Computed values

Crystal	Space group	Case	Method	Remark	Result
one F atom replacing one O atom in amorphous Ga-Zn oxide (Ga:Zn atomic ratio 2:1)	-	site average	DD-PBE0	a learned potential made the glass; not checked against measurements; a lower hop is often missed; one hop doesn't show how mobile it is	minimum F jump barrier, charge state +1 1.60 eV
protolytic elimination of HCl from ScCl3 + CH3SH to form Sc(CH3S)Cl2 in the gas phase	-	-	collision-limit rate theory on ωB97M-V//ωB97X-D3(BJ)	this method missed its lab check on rates; no saddle was found, and the real rate may be far lower	upper limit to log₁₀ k at 100 °C (high-pressure limit, k in cm³ molecule⁻¹ s⁻¹) -20.1; upper limit to log₁₀ k at 200 °C (high-pressure limit, k in cm³ molecule⁻¹ s⁻¹) -17.9; upper limit to log₁₀ k at 300 °C (high-pressure limit, k in cm³ molecule⁻¹ s⁻¹) -16.5; upper limit to log₁₀ k at 400 °C (high-pressure limit, k in cm³ molecule⁻¹ s⁻¹) -15.5
amorphous mixed oxide of indium, gallium and zinc in the atomic proportions 2:1:3	-	Zn atom (bonded to 4 O; 3.24 Å from the defect) at an O vacancy holding one H (charge +1; as H on metal; the missing O was bonded to 2 In, 1 Ga and 1 Zn; nearest metals Ga at 1.7 Å, In at 2.2 Å, In at 2.5 Å, Zn at 2.5 Å and Ga at 3.2 Å)	HSE06 on r²SCAN geometries	such values missed their lab check; a learned potential made the glass; the sign means little, as η is near 1	⁶⁷Zn NQCC (C_Q) 30.0 MHz
second transition state in the aqueous oxidation of the Si-H bond of Si(OH)-H on an edge of a ten-atom cage cut from silicon and capped with H, as on a (100) face (a cluster model of silicon) by ClO⁻	-	3 further explicit waters, etchant at 1 mol/L, multistep oxidation; at this point: H-O forms, Si-H breaks and O-Cl breaks	ωB97M-V/SMD//B3LYP-D4	-	Wiberg bond index (WBI) for the Si-H bond to the departing group 0.62; IAO charge on the central Si atom 0.94 e; q_IAO(leaving H) -0.13 e
NH2 adsorbed on Mo(110) precovered with 1.1 PhMe per nm²	-	periodic surface cell of 1.75 square nanometres	optB88-vdW//rev-vdW-DF2	the same calculation in rev-vdW-DF2 missed its lab check on clean surfaces	formation energy ΔEf with respect to gaseous NH3 and H2 -1.19 eV
MgO	Fm-3m, no. 225	Mg-site Co, charge +2, spin 1/2, about D3d symmetry, nucleus: Co with 6 O at 1.92 Å, part of the defect and with the most spin	r²SCAN on HSE06 geometries	not checked against measurements	⁵⁹Co nuclear quadrupole coupling constant 131 MHz
amorphous HfO2/amorphous SiO2 heterostructure	-	Hf atom (bonded to 6 O at 2.01 to 2.81 Å; 2.0 Å from the defect's centre; 4.8 Å into the amorphous HfO2 from the other interface) at an O vacancy (charge 0; 5.5 Å into the amorphous HfO2 from the interface) in a stack	HSE06 ΔSCF	atoms' shifts narrowly missed their lab check; one small model of the interface; the frozen core made Hf's shifts 21% too large in test molecules	ΔBE(Hf 4f) vs. the interior mean of defect-free amorphous HfO2 -1.23 eV
reaction Sc(cyclo[C(CH2)CHCHCHCH])(MeCp)* → Sc(MeCp)* + cyclo[C(CH2)CHCHCHCH]* on Sc/Si-terminated ScSi(010) (axes c < a < b)	-	-	optB88-vdW//rev-vdW-DF2	this method puts whole depositions too far uphill	energy of reaction with all species adsorbed separately 0.79 eV
adsorbed Al(N(CH3)2)3 on the aluminum-terminated (10-11) surface of Ni2Al3	-	-	rev-vdW-DF2	this method missed its lab check on binding energies	Gibbs adsorption energy within the harmonic approximation at 200 °C and 10 Pa -1.65 eV; Gibbs adsorption energy within the harmonic approximation at 300 °C and 10 Pa -1.34 eV; Gibbs adsorption energy within the harmonic approximation at 400 °C and 10 Pa -1.04 eV
aqueous equilibrium [Zr(C2H3O2)(OH)(H2O)5]²⁺ + H2O ⇌ [Zr(C2H3O2)(OH)2(H2O)5]⁺ + H⁺	-	ligand, in any protonation state: acetate	ωB97M-V/SMD//B3LYP-D4 with 12 explicit outer waters plus a DLPNO-CCSD(T) correction found without them	the same calculation in ωB97M-V/SMD missed its lab check; the method's mean absolute error on like measurements is 1.9 log units	−log₁₀ Ka (T = 25 °C) 4.4
zinc-blende InP	F-43m, no. 216	In-site Os, charge +1, atom: In with 4 P at 2.55 to 2.64 Å, 4.1 Å from the defect	r²SCAN	-	ground-state Bader charge of In 0.81 e; change in In Bader charge relative to the perfect crystal -0.01 e
Cl on O's site in amorphous In-Zn oxide (In:Zn = 1:1)	-	-	r²SCAN	a learned potential made the glass; not checked against measurements; the sites that gave a value needn't be typical; some of the neutral vacancies are shallow in r2SCAN, and may ionise in a larger cell	standard deviation over sites of the Fermi level, counted upwards from the conduction band minimum, at which the ion takes two electrons and parts into a neutral O vacancy and a distant ion (charge +1) 0.13 eV